Calculated properties

Compound & Symmetry & Case & Theory & Remark & Work function [eV] \\
\hline
tetragonal ZrNi$_2$Si$_2$ & No. 129 & (100)-oriented surface, 5.7 Å film & r2SCAN+rVV10 & - & 4.62 \\
Fe3Ge & Fm-3m & (110) surface, 8.0 Å film & MGGAC & - & 4.74 \\
tetragonal PdTeI & No. 131 & (001)-oriented surface, 8.4 Å film & r2SCAN+SOC & - & 4.75 \\
monoclinic RhPt$_2$Bi$_4$ & No. 12 & (001)-oriented surface, 6.1 Å film & DFT (PBEsol) & - & 3.98 \\
tetragonal SrScHfPt$_2$ & No. 119 & (100)-oriented surface, 4.5 Å film & r2SCAN+SOC & - & 3.00 \\
Ti5In & Cmmm & (010) surface, 12.5 Å film & HSE12s & - & 3.98 \\
trigonal MnFePdNi & No. 156 & (11$\bar{2}$0)-oriented surface, 7.7 Å film & DFT (PBEsol) & doubtful & 4.44 \\
CaCu2Ge & P63/mmc & (10-10) surface, 7.1 Å film & HSEsol & - & 3.30 \\
V3Mo3Sb2 & R32 & (10-10) surface, 8.1 Å film & r2SCAN+SOC & - & 4.07 \\
tetragonal NbW$_8$ & No. 139 & (100)-oriented surface, 4.8 Å film & DFT (r2SCAN) & - & 4.03 \\
TiNb2Ga2 & - & (100) film, about 14 Å thick (on the ordered crystal's own axes), with Al for the outermost Ga & DFT (r2SCAN) & doubtful & 3.99 \\
HfAu2Zn & - & (110) film, about 9 Å thick, with Sc for the outermost Hf & DFT (r2SCAN) & - & 4.14 \\
Ti2In2N & R-3m & (11-20) surface, 10.9 Å film & DFT (PBEsol) & - & 3.78 \\
PdZrWSe$_6$ & - & neutral tungsten antisite on the selenium site (site 3 of 6) in a sheet, 27-atom cell & HSE03+SOC & - & 5.36 \\
cubic CrFeCoGa & No. 216 & (110)-oriented surface, 4.0 Å film & DFT (r2SCAN) & doubtful & 4.54 \\
ScPt$_2$In & - & (110) thin film, about 7 Å thick, with Cd for the outermost In & DFT (r2SCAN) & doubtful & 4.49 \\
tetragonal TiTe & No. 129 & atomically thin sheet, 2 layers & rVV10 & - & 3.91 \\
LaGaAl3 & I4mm & (100) surface, 8.5 Å film & hybrid DFT (HSE06) & - & 3.81 \\
rhombohedral Sc$_2$AsS & No. 166 & (10$\bar{1}$0)-oriented surface, 10.8 Å film & hybrid DFT (HSE06) & - & 3.87 \\
monoclinic Sc$_4$NS & No. 12 & (010)-oriented surface, 6.7 Å film & BEEF-vdW & - & 3.29 \\
monoclinic Ba$_8$ZnGa$_2$ & No. 12 & (010)-oriented surface, 8.6 Å film & hybrid DFT (HSE06) & - & 2.38 \\
tetragonal Mg$_4$Ga$_2$N & No. 141 & (110)-oriented surface, 7.5 Å film & mBEEF & - & 3.79 \\
orthorhombic MgAuAg$_3$ & No. 63 & (110)-oriented surface, 7.9 Å film & MS-PBEl & doubtful: the k-mesh, or the interpolation on it, may be too coarse & 3.94 \\
hexagonal HfGe$_2$ & No. 180 & (0001)-oriented surface, 21.0 Å film & HSEsol & - & 3.81 \\